DFT results

When Fe5TaV4 in P4/mmm, no. 123 is calculated with r²SCAN, the interband imaginary permittivity ε″ at 3 eV is 23 and the interband imaginary permittivity ε″ at 5 eV is 9.9.
We ran r²SCAN on LaMgPt2Si2 in P-3m1 and found that its interband imaginary permittivity ε″ at 3 eV is 8.9 and its interband imaginary permittivity ε″ at 5 eV is 8.7.
We ran r²SCAN on AlPd3Y3 in Cmcm, no. 63 and found that its interband imaginary permittivity ε″ at 3 eV is 6.2 and its interband imaginary permittivity ε″ at 5 eV is 6.1.
We ran r²SCAN on Ni6TaZn in P-6m2, no. 187 and found that its interband imaginary permittivity ε″ at 3 eV is 19 and its interband imaginary permittivity ε″ at 5 eV is 8.4.
We ran r²SCAN on Mn2TiV6 in C2/m, no. 12 and found that its interband imaginary permittivity ε″ at 3 eV is 26 and its interband imaginary permittivity ε″ at 5 eV is 9.3.
When CO4Ti8 in P-4m2, no. 115 is calculated with r²SCAN, the interband imaginary permittivity ε″ at 3 eV is 10 and the interband imaginary permittivity ε″ at 5 eV is 7.6.
When Mg8Rh in I4/mmm, no. 139 is calculated with r²SCAN, the interband imaginary permittivity ε″ at 0.5 eV is 75, the interband imaginary permittivity ε″ at 0.75 eV is 57, the interband imaginary permittivity ε″ at 1 eV is 40, the interband imaginary permittivity ε″ at 1.25 eV is 34, the interband imaginary permittivity ε″ at 1.5 eV is 37 and the interband imaginary permittivity ε″ at 2 eV is 25.
When AlCCo2Fe in P4/mmm, no. 123 is calculated with r²SCAN, the interband imaginary permittivity ε″ at 3 eV is 8.9 and the interband imaginary permittivity ε″ at 5 eV is 9.0.
We ran r²SCAN on InMn4Zr5 in P4/mmm, no. 123 and found that its interband imaginary permittivity ε″ at 3 eV is 13 and its interband imaginary permittivity ε″ at 5 eV is 8.6.
We ran r²SCAN+rVV10 on Cu2Ni2Sb4Sr3 in P-3m1, no. 164 and found that its interband imaginary permittivity ε″ at 3 eV is 9.9 and its interband imaginary permittivity ε″ at 5 eV is 6.2.
When GeMn4V3 in Pmmm, no. 47 is calculated with r²SCAN, the interband imaginary permittivity ε″ at 3 eV is 20 and the interband imaginary permittivity ε″ at 5 eV is 10.
When IrPTi in Pnma, no. 62 is calculated with r²SCAN, the interband imaginary permittivity ε″ at 3 eV is 17 and the interband imaginary permittivity ε″ at 5 eV is 9.5.
When Mg2Zn5Ga4 in Immm is calculated with r²SCAN, the interband imaginary permittivity ε″ at 3 eV is 14 and the interband imaginary permittivity ε″ at 5 eV is 2.4.
When CI5Y4 in C2/m, no. 12 is calculated with r²SCAN+rVV10, the interband imaginary permittivity ε″ at 3 eV is 2.5 and the interband imaginary permittivity ε″ at 5 eV is 5.0.
We ran r²SCAN on Al3AuLa2 in P63/mmc, no. 194 and found that its interband imaginary permittivity ε″ at 0.5 eV is 76, its interband imaginary permittivity ε″ at 0.75 eV is 63, its interband imaginary permittivity ε″ at 1 eV is 45, its interband imaginary permittivity ε″ at 1.25 eV is 31, its interband imaginary permittivity ε″ at 1.5 eV is 27 and its interband imaginary permittivity ε″ at 2 eV is 25.
We ran r²SCAN on AmSi2 in I41/amd and found that its interband imaginary permittivity ε″ at 3 eV is 11 and its interband imaginary permittivity ε″ at 5 eV is 11.
When GaPt2Se3 in P-3m1, no. 164 is calculated with r²SCAN+rVV10, the interband imaginary permittivity ε″ at 3 eV is 17 and the interband imaginary permittivity ε″ at 5 eV is 8.7.
We ran r²SCAN on Pd6Zn5 in Immm, no. 71 and found that its interband imaginary permittivity ε″ at 3 eV is 10 and its interband imaginary permittivity ε″ at 5 eV is 5.0.
When Si3SrZn4 in P4/mmm, no. 123 is calculated with r²SCAN, the interband imaginary permittivity ε″ at 3 eV is 24 and the interband imaginary permittivity ε″ at 5 eV is 6.6.
When Mo6ScW5 in Immm, no. 71 is calculated with r²SCAN, the interband imaginary permittivity ε″ at 3 eV is 22 and the interband imaginary permittivity ε″ at 5 eV is 20.
When FeRu2V3 in P4/mmm, no. 123 is calculated with r²SCAN, the interband imaginary permittivity ε″ at 0.5 eV is 85, the interband imaginary permittivity ε″ at 0.75 eV is 69, the interband imaginary permittivity ε″ at 1 eV is 45, the interband imaginary permittivity ε″ at 1.25 eV is 31, the interband imaginary permittivity ε″ at 1.5 eV is 28 and the interband imaginary permittivity ε″ at 2 eV is 31.
When Ni5PtTi2 in Pbam, no. 55 is calculated with r²SCAN, the interband imaginary permittivity ε″ at 0.5 eV is 3.5, the interband imaginary permittivity ε″ at 0.75 eV is 11, the interband imaginary permittivity ε″ at 1 eV is 30, the interband imaginary permittivity ε″ at 1.25 eV is 47, the interband imaginary permittivity ε″ at 1.5 eV is 45 and the interband imaginary permittivity ε″ at 2 eV is 48.
We ran r²SCAN on AsNZr2 in P63/mmc, no. 194 and found that its interband imaginary permittivity ε″ at 3 eV is 20 and its interband imaginary permittivity ε″ at 5 eV is 7.5.
When CaNiSn4 in Cmcm, no. 63 is calculated with r²SCAN, the interband imaginary permittivity ε″ at 0.5 eV is 72, the interband imaginary permittivity ε″ at 0.75 eV is 50, the interband imaginary permittivity ε″ at 1 eV is 42, the interband imaginary permittivity ε″ at 1.25 eV is 36, the interband imaginary permittivity ε″ at 1.5 eV is 28 and the interband imaginary permittivity ε″ at 2 eV is 24.